Task: estimate the r²SCAN, from the Fermi surface result for monoclinic NbV2C (No. 12).
Answer: mean free-carrier plasma frequency ωpl 3.77 eV

Q: What does r²SCAN, from the Fermi surface give for Zr2BS (R-3m)?
A: The mean free-carrier plasma frequency ωpl is 4.92 eV.